Simulation summary

| formula | case | functional | remark | mean Born dynamical charge of titanium in the a direction [e] | mean titanium dynamical effective charge along the b axis [e] | mean Z*cc(Ti) [e] | mean Born dynamical charge of oxygen in the a direction [e] | mean oxygen dynamical effective charge along the b axis [e] | mean Z*cc(O) [e] |
|---|---|---|---|---|---|---|---|---|---|
| rutile modification of TiO2 | (110) film at -3% biaxial strain, space group Imma, the ideal rutile cell's axes a ≤ b | PBEsol on r2SCAN+rVV10 geometries | not checked against measurements; functionals give different space groups | 5.90 | 5.90 | 7.30 | -2.95 | -2.95 | -3.65 |